Task: estimate the r2SCAN result for O16 Tc1 Ti7 in P2_1/m.
Answer: density 4.14 g/cm³, decomposition energy ΔE_d (compound minus competing phases) 24 meV per atom and E_coh per atom 6.62 eV atom⁻¹

Task: estimate the r2SCAN result for Hf2 O9 V2 in Cmce.
Answer: density 5.35 g/cm³, decomposition energy ΔE_d (compound minus competing phases) 19 meV per atom and E_coh per atom 6.77 eV atom⁻¹

Q: What does r2SCAN give for Ti13Sn8N7 in R-3m?
A: The density is 6.66 g/cm³, the decomposition energy ΔE_d (compound minus competing phases) is 51 meV per atom, the E_coh per atom is 5.40 eV atom⁻¹ and the electronic DOS g(E_F) is 0.75 per eV per atom.

Task: estimate the r2SCAN result for D022 HfAl3.
Answer: density 6.33 g/cm³, E_coh per atom 4.71 eV atom⁻¹ and electronic DOS g(E_F) 0.289 per eV per atom

Task: estimate the r2SCAN result for Hf1 N5 Ti4 in R-3m.
Answer: density 7.36 g/cm³, decomposition energy ΔE_d (compound minus competing phases) 29 meV per atom, E_coh per atom 6.81 eV atom⁻¹ and electronic DOS g(E_F) 0.41 per eV per atom

Q: What does r2SCAN give for Ca1 Ga1 In1 O4 in Pnma?
A: The density is 4.99 g/cm³, the decomposition energy ΔE_d (compound minus competing phases) is -7 meV per atom and the E_coh per atom is 5.04 eV atom⁻¹.

Q: What does PBE0 give for Ca15 O32 Si7 Tl1 Y1 in Pm?
A: The density is 3.39 g/cm³ and the decomposition energy ΔE_d (compound minus competing phases) is 25 meV per atom.

Q: What does rev-vdW-DF2 give for Ag1 S4 Y1 in P4/nbm?
A: The density is 4.62 g/cm³ and the decomposition energy ΔE_d (compound minus competing phases) is 81 meV per atom.

Q: What does r2SCAN give for La2NiSi in P21/m?
A: The density is 6.25 g/cm³, the decomposition energy ΔE_d (compound minus competing phases) is 20 meV per atom, the E_coh per atom is 4.88 eV atom⁻¹ and the electronic DOS g(E_F) is 0.68 per eV per atom.

Task: estimate the r2SCAN+rVV10 result for AsP in Pnnm.
Answer: density 4.00 g/cm³, decomposition energy ΔE_d (compound minus competing phases) 50 meV per atom and E_coh per atom 3.25 eV atom⁻¹

Q: What does r2SCAN+rVV10 give for La2 Na1 O8 Rb4 Ta1 in Cmce?
A: The density is 5.71 g/cm³, the decomposition energy ΔE_d (compound minus competing phases) is 61 meV per atom and the E_coh per atom is 5.36 eV atom⁻¹.

Q: What does r2SCAN give for PbLu6Bi9Te24 in R3m?
A: The density is 7.23 g/cm³, the decomposition energy ΔE_d (compound minus competing phases) is 38 meV per atom, the E_coh per atom is 3.32 eV atom⁻¹ and the electronic DOS g(E_F) is 0.29 per eV per atom.

Q: What does r2SCAN give for Co2GaGe in Pmn21?
A: The density is 8.21 g/cm³, the decomposition energy ΔE_d (compound minus competing phases) is 126 meV per atom, the E_coh per atom is 4.06 eV atom⁻¹ and the electronic DOS g(E_F) is 0.54 per eV per atom.

Q: What does r2SCAN give for CaSn2Bi2 in R-3m?
A: The density is 7.08 g/cm³, the decomposition energy ΔE_d (compound minus competing phases) is 61 meV per atom, the E_coh per atom is 2.93 eV atom⁻¹ and the electronic DOS g(E_F) is 0.07 per eV per atom.

Task: estimate the r2SCAN+rVV10 result for NaPtGa2 in Pnma.
Answer: density 8.19 g/cm³, decomposition energy ΔE_d (compound minus competing phases) -10 meV per atom, E_coh per atom 3.84 eV atom⁻¹ and electronic DOS g(E_F) 0.22 per eV per atom

Q: What does PBEsol give for Gd1 Ni4 Si1 in Cmmm?
A: The density is 8.79 g/cm³ and the electronic DOS g(E_F) is 0.64 per eV per atom.

Q: What does r2SCAN give for Mg4 O9 V5 in P-31m?
A: The density is 4.76 g/cm³ and the E_coh per atom is 5.65 eV atom⁻¹.

Task: estimate the r2SCAN result for Al2 S10 Si3 Sr1 in P4/mcc.
Answer: density 2.20 g/cm³, decomposition energy ΔE_d (compound minus competing phases) 30 meV per atom and E_coh per atom 4.43 eV atom⁻¹

Q: What does r2SCAN give for Ba4 O8 Te1 V2 in I-42d?
A: The density is 4.52 g/cm³, the decomposition energy ΔE_d (compound minus competing phases) is 91 meV per atom and the E_coh per atom is 5.75 eV atom⁻¹.

Task: estimate the r2SCAN result for Hf2 Se2 Si1 in R-3m.
Answer: density 7.78 g/cm³, E_coh per atom 5.63 eV atom⁻¹ and electronic DOS g(E_F) 0.215 per eV per atom

Q: What does r2SCAN give for Co1 O7 Sn3 in P-1?
A: The density is 6.68 g/cm³, the decomposition energy ΔE_d (compound minus competing phases) is 68 meV per atom and the E_coh per atom is 4.80 eV atom⁻¹.

Task: estimate the r2SCAN+rVV10 result for Ge1 Li2 Pt4 Si1 in P4/mmm.
Answer: density 13.97 g/cm³, decomposition energy ΔE_d (compound minus competing phases) 21 meV per atom, E_coh per atom 5.24 eV atom⁻¹ and electronic DOS g(E_F) 0.21 per eV per atom

As measured, Pb3Bi2S6 (lillianite, Cmcm) has a density of 7.09 g/cm³ (calculated from X-ray cell).
Q: What does r2SCAN+rVV10 give for Pb3Bi2S6 in R-3m?
A: The density is 7.10 g/cm³, the decomposition energy ΔE_d (compound minus competing phases) is 21 meV per atom and the E_coh per atom is 3.52 eV atom⁻¹.

Q: What does PBEsol give for B2 C2 La1 in P4/mbm?
A: The density is 5.41 g/cm³, the decomposition energy ΔE_d (compound minus competing phases) is -75 meV per atom and the electronic DOS g(E_F) is 0.19 per eV per atom.

Q: What does PBEsol give for Nb4 S4 V1 in C2/m?
A: The density is 6.28 g/cm³, the decomposition energy ΔE_d (compound minus competing phases) is 22 meV per atom and the electronic DOS g(E_F) is 0.57 per eV per atom.

Q: What does vdW-DF-cx give for Bi2 S3 Se1 in Cmc2_1?
A: The density is 6.70 g/cm³ and the decomposition energy ΔE_d (compound minus competing phases) is 23 meV per atom.

Task: estimate the r2SCAN result for In2 N3 Ti4 in R-3m.
Answer: density 6.50 g/cm³, decomposition energy ΔE_d (compound minus competing phases) 31 meV per atom, E_coh per atom 5.59 eV atom⁻¹ and electronic DOS g(E_F) 0.37 per eV per atom

Q: What does r2SCAN+rVV10 give for Bi2 Ru8 Sc1 Zr5 in P4/mmm?
A: The density is 10.49 g/cm³, the decomposition energy ΔE_d (compound minus competing phases) is 71 meV per atom, the E_coh per atom is 6.28 eV atom⁻¹ and the electronic DOS g(E_F) is 0.36 per eV per atom.

Q: What does r2SCAN give for MnNi in P4/nmm?
A: The density is 7.78 g/cm³, the decomposition energy ΔE_d (compound minus competing phases) is 131 meV per atom, the E_coh per atom is 4.10 eV atom⁻¹ and the electronic DOS g(E_F) is 0.26 per eV per atom.

Task: estimate the r2SCAN+rVV10 result for Ba2 Ca1 O6 Pd3 in Fmmm.
Answer: density 6.53 g/cm³, decomposition energy ΔE_d (compound minus competing phases) 3 meV per atom and E_coh per atom 5.02 eV atom⁻¹

Experimentally, B6 Nd1 (Pm-3m) has a density of 4.93 g/cm³.
Q: What does r2SCAN give for B6 Nd1 in Pm-3m?
A: The density is 4.93 g/cm³, the decomposition energy ΔE_d (compound minus competing phases) is -94 meV per atom and the electronic DOS g(E_F) is 0.10 per eV per atom.

Task: estimate the r2SCAN result for Al2 Li2 O12 Si3 Ti1 in P1.
Answer: density 3.17 g/cm³, decomposition energy ΔE_d (compound minus competing phases) 37 meV per atom and E_coh per atom 6.20 eV atom⁻¹